crystal  case  method  remark  O 1s core-level binding energy (CLBE, from the surface's pre-adsorption vacuum level, aligned to one measured peak) [eV]  ΔEB(O 1s) relative to the substrate line [eV]
α-cristobalite SiO2(101) with 4.9 single silanols per nm²  surface O atom (bonded to Si, and to Al of the adsorbate; 0.3 Å below the adsorbate-free surface's top heavy atom) beside the adsorbed product of the step O-SiMe3* + [AlMe2(OiPr)]2 → O-Al2Me3(OiPr)2* + SiMe4 (earlier: SiMe3(NMe2) binds at O-H and loses NMe2 as HNMe2), coverage 0.61 per nm²  PBEsol ΔSCF on r2SCAN+rVV10 geometries  its lab check passed, but had no case like this; the product may have lower forms  536.79  -1.15